DFT results

At the RPBE level, the (11-20) surface plane of rhombohedral AlCdSbTe (space group R3m) shows a ΔE_C (RPBE) of 3.77 eV.
According to RPBE, a NdPdGa3(103) slab (space group I-4m2, no. 119) has a ΔE_C (RPBE) of 3.005 eV, a CH<sub>3</sub> adsorption energy (RPBE) of 0.69 eV and a RPBE adsorption energy difference ΔE_C − ΔE_CH<sub>3</sub> of 2.32 eV.